| formula | symmetry | system | theory | EA [eV] |
|---|---|---|---|---|
| Zn4KP3 (11-20) surface | #166 | 4.0 Å thick layer | DFT-PBEsol | 2.58 |
| BaCs2I4 (100) surface | #12 | 13.4 Å thick layer | DFT-PBEsol | 1.89 |
| CdMgSeTe (010) surface | #9 | 17.6 Å thick layer | optB86b-vdW | 4.15 |
| Al2Ga2N3P (11-20) surface | #160 | 6.5 Å thick layer | DFT-PBEsol | 3.91 |
| barite (BaSO4) | - | (001) surface plane, 7.1 Å thick layer | DFT (r2SCAN) | 0.93 |
| Cs2TeCl4Br2 | I4/mmm | (101) surface, 12.2 Å film | DFT (r2SCAN) | 3.48 |
| GaAl2PAs2 (010) surface | #44 | 17.8 Å thick layer | DFT (r2SCAN) | 4.18 |
| BeH2 (110) surface | #122 | 13.9 Å thick layer | mTASK | 0.58 |